* amorphous InGaZnO4 (a-InGaZnO4), O atom (bonded to 3 In and 1 Ga; 3.80 Å from the defect) at an O vacancy (charge 0; the missing O was bonded to 1 In, 1 Ga and 1 Zn; nearest metals Ga at 1.8 Å, In at 2.1 Å, Zn at 2.4 Å, Ga at 2.8 Å and Ga at 3.2 Å): r2SCAN meta-GGA (remark: not checked against measurements; a learned potential made the glass; it may ionize in a larger cell; with the core hole its sign may differ) initial-state O 1s core-level binding energy shift relative to the O average in the defect-free film 0.19 eV, initial-state ΔBE(O 1s) vs. the same atom without the defect -0.06 eV